Crystal & Symmetry & System & experiment & Method & Remark & Result \\
\hline
HfNbNi2 & P4/mmm & - & - & DFT (PBEsol) & - & lowest optical phonon frequency at Γ (imaginary shown as negative) 93.56 cm^-1 \\
antimony tritelluride & - & 2D slab, both in-plane lattice constants changed by -3% & - & DFT (PBE) & - & lowest optical phonon frequency at Γ (imaginary shown as negative) 45.30 cm^-1 \\
As3Mn2Sr2Zn & I4mm & - & - & SevenNet-0 (machine-learned potential) & not the ground state & lowest optical phonon frequency at Γ (imaginary shown as negative) -144.3 cm^-1 \\
CdCl6In2Mn & R3 & - & - & MACE-MPA-0 (machine-learned potential) & doubtful: it relaxed to a cell whose proportions differ from the given one's by over 8% & lowest optical phonon frequency at Γ (imaginary shown as negative) 35.81 cm^-1 \\
GeOSe & P213 & lattice parameters set to ZrOSe values & - & DFT (PBEsol) & - & lowest optical phonon frequency at Γ (imaginary shown as negative) -90.04 cm^-1 \\
LiPt2S3 & R-3m & - & - & DFT (PBEsol) & - & lowest optical phonon frequency at Γ (imaginary shown as negative) 75.10 cm^-1 \\
4H-Ge & P63/mmc & -1.2% biaxial strain in the (0001) plane & - & DFT (PBE) & - & lowest optical phonon frequency at Γ (imaginary shown as negative) 47.21 cm^-1 \\
PbSi6Sn & R3m & - & - & DFT-LDA & - & lowest optical phonon frequency at Γ (imaginary shown as negative) 61.50 cm^-1 \\
HgS2 & Pa-3 & - & - & DFT (PBEsol) & - & lowest optical phonon frequency at Γ (imaginary shown as negative) 32.63 cm^-1 \\
B4N3P & Pmm2 & - & - & DFT-LDA & - & lowest optical phonon frequency at Γ (imaginary shown as negative) -198.8 cm^-1 \\
tantalum(V) oxide & Cmmm & - & Ta2O5 (phase not stated): electronic permittivity 4.84 (from refractive index squared), refractive index 2.28 (at 400 nm) & DFT (PBE) & - & lowest optical phonon frequency at Γ (imaginary shown as negative) -28.09 cm^-1; ε_∞ (isotropic average) 5.455; n_avg (long-wavelength limit, mean over directions) 2.336 \\
Ba2PCl & R-3m & +0.8% uniaxial strain along [11-20] & - & DFT (PBEsol) & - & lowest optical phonon frequency at Γ (imaginary shown as negative) 74.15 cm^-1 \\